crystal & case & method & remark & result \\
\hline
p(2×2)-reconstructed clean Si(100) with buckled dimers & one impact of a neutral 50 eV Ne atom, normal incidence, impact line 1.79 Å from a top Si atom and 0.84 Å from another Si atom 1.4 Å below the top, slab at 0 K & r2SCAN molecular dynamics & one trajectory, not a mean & greatest depth of the Ne (below the host's highest atom, negative above it) 5.26 Å; closest approach of the projectile to any Si atom 1.22 Å; greatest recoil energy of any of the slab's Si atoms 9.34 eV \\
amorphous SiO2 with 1.4 free OH groups per nm² & one impact of a neutral 25 eV Ne atom, incidence along the surface normal, lateral distance 0.34 Å to the O atom 0.6 Å below the top and 1.46 Å to the Si atom 1.2 Å below the top, slab temperature 0 K & r2SCAN molecular dynamics & one trajectory, not a mean; a learned potential made the glass & greatest depth of the Ne (below the host's highest atom, negative above it) 1.31 Å; closest approach of the projectile to any H atom 1.88 Å; closest approach of the projectile to any O atom 1.34 Å; closest approach of the projectile to any Si atom 2.04 Å \\